Computed values

| crystal | symmetry | system | functional | density of states N(E) averaged over approximately EF ± 0.4 eV [states/eV per atom] |
|---|---|---|---|---|
| HfTi5NbN7 | Imm2 | - | r2SCAN+SOC | 0.413 |
| HfSi2 | C2/c | Rh substituting for Si (next to 4 Hf and 4 Si), 1 in 20 | HSE06 | 0.232 |